Simulation summary

Task: estimate the DFT-PBEsol result for InAl4NAs4 (space group Imm2).
Answer: longitudinal speed of sound in a polycrystal 5.505 km/s, transverse speed of sound in a polycrystal 2.992 km/s and elastic Debye temperature 363.9 K

Q: What does HISS give for Ga2Cu2SeSTe2 (space group C2)?
A: The longitudinal speed of sound in a polycrystal is 4.340 km/s, the transverse speed of sound in a polycrystal is 2.385 km/s and the elastic Debye temperature is 275.9 K.

Task: estimate the PET-OMAD-S (machine-learned potential) result for Ti4BN3 (space group Pm-3m).
Answer: longitudinal speed of sound in a polycrystal 9.443 km/s, transverse speed of sound in a polycrystal 5.639 km/s and elastic Debye temperature 872.5 K

Task: estimate the DFT (LDA) result for ScYS2 (space group P4/mmm).
Answer: longitudinal speed of sound in a polycrystal 6.457 km/s, transverse speed of sound in a polycrystal 3.513 km/s and elastic Debye temperature 441.5 K

Q: What does SevenNet-0 (machine-learned potential) give for V2MoFe (space group Fm-3m)?
A: The longitudinal speed of sound in a polycrystal is 5.101 km/s, the transverse speed of sound in a polycrystal is 1.453 km/s and the elastic Debye temperature is 208.5 K.

Q: What does SevenNet-0+D3(BJ) (machine-learned potential) give for HgRbCsTe (space group F-43m)?
A: The longitudinal speed of sound in a polycrystal is 1.978 km/s, the transverse speed of sound in a polycrystal is 0.977 km/s and the elastic Debye temperature is 95.45 K.

Task: estimate the DFT-PBEsol result for Ni4Ir2NbTa5 (space group I4/mmm).
Answer: longitudinal speed of sound in a polycrystal 4.726 km/s, transverse speed of sound in a polycrystal 2.230 km/s and elastic Debye temperature 306.4 K

Q: What does DFT-PBEsol give for Pd2LiH (space group Fd-3m)?
A: The longitudinal speed of sound in a polycrystal is 4.040 km/s, the transverse speed of sound in a polycrystal is 1.428 km/s and the elastic Debye temperature is 196.5 K.

Task: estimate the hybrid DFT (HSE06) result for GaAuYMg (space group F-43m).
Answer: longitudinal speed of sound in a polycrystal 3.843 km/s, transverse speed of sound in a polycrystal 1.918 km/s and elastic Debye temperature 234.2 K

Task: estimate the PET-MAD-S 1.6 (machine-learned potential) result for VRuP (space group F-43m).
Answer: longitudinal speed of sound in a polycrystal 6.693 km/s, transverse speed of sound in a polycrystal 3.405 km/s and elastic Debye temperature 461.1 K

Measurements on Ge (Fd-3m) find a longitudinal speed of sound of 5.41 km/s and a transverse speed of sound of 3.26 km/s. Measurements on Ge (phase not stated) find a Debye temperature of 354 K (80 K, calorimetric).
Q: What does DFT (r2SCAN) give for germanium-III?
A: The longitudinal speed of sound in a polycrystal is 4.968 km/s, the transverse speed of sound in a polycrystal is 3.096 km/s and the elastic Debye temperature is 368.8 K.

Q: What does DFT (LDA) give for MgCdSi2P4 (space group I-4)?
A: The longitudinal speed of sound in a polycrystal is 6.465 km/s, the transverse speed of sound in a polycrystal is 3.442 km/s and the elastic Debye temperature is 419.4 K.

Q: What does DFT-PBEsol give for NbTa2C2N (space group Cm)?
A: The longitudinal speed of sound in a polycrystal is 6.725 km/s, the transverse speed of sound in a polycrystal is 3.824 km/s and the elastic Debye temperature is 567.9 K.

Q: What does DFT-PBEsol give for TiMoGe2Si2 (space group C2)?
A: The longitudinal speed of sound in a polycrystal is 6.810 km/s, the transverse speed of sound in a polycrystal is 4.066 km/s and the elastic Debye temperature is 551.4 K.

Task: estimate the DFT-PBEsol result for PbHf4GeAs6 (space group I-42m).
Answer: longitudinal speed of sound in a polycrystal 4.152 km/s, transverse speed of sound in a polycrystal 2.150 km/s and elastic Debye temperature 267.3 K

Task: estimate the DFT-PBEsol result for LiCa3Ru2Ga6 (space group R3m).
Answer: longitudinal speed of sound in a polycrystal 5.069 km/s, transverse speed of sound in a polycrystal 2.889 km/s and elastic Debye temperature 365.6 K

Q: What does DFT-PBEsol give for Al4Ru2Ti3Sc3 (space group I4/mmm)?
A: The longitudinal speed of sound in a polycrystal is 6.170 km/s, the transverse speed of sound in a polycrystal is 3.233 km/s and the elastic Debye temperature is 423.9 K.

Task: estimate the MACE-MPA-0 (machine-learned potential) result for HfRu3B (space group Pm-3m).
Answer: longitudinal speed of sound in a polycrystal 6.001 km/s, transverse speed of sound in a polycrystal 3.408 km/s and elastic Debye temperature 468.8 K

Task: estimate the DFT-PBEsol result for V8MoNb3 (space group P-4m2).
Answer: longitudinal speed of sound in a polycrystal 6.037 km/s, transverse speed of sound in a polycrystal 2.542 km/s and elastic Debye temperature 350.8 K

Q: What does DFT-PBEsol give for Co2MnNiB2 (space group Fmm2)?
A: The longitudinal speed of sound in a polycrystal is 6.991 km/s, the transverse speed of sound in a polycrystal is 3.680 km/s and the elastic Debye temperature is 596.8 K.

Task: estimate the DFT-PBEsol result for In2Al3As5 (space group Imm2).
Answer: longitudinal speed of sound in a polycrystal 4.902 km/s, transverse speed of sound in a polycrystal 2.716 km/s and elastic Debye temperature 308.9 K

Q: What does DFT-PBEsol give for MgZr3 (space group Pmmm)?
A: The longitudinal speed of sound in a polycrystal is 4.660 km/s, the transverse speed of sound in a polycrystal is 2.461 km/s and the elastic Debye temperature is 293.0 K.

Task: estimate the DFT-PBEsol result for V5Zr (space group Cmmm).
Answer: longitudinal speed of sound in a polycrystal 5.293 km/s, transverse speed of sound in a polycrystal 1.730 km/s and elastic Debye temperature 240.9 K

Task: estimate the DFT-PBEsol result for Mg2Ge2As3P (space group C2).
Answer: longitudinal speed of sound in a polycrystal 4.909 km/s, transverse speed of sound in a polycrystal 2.582 km/s and elastic Debye temperature 298.5 K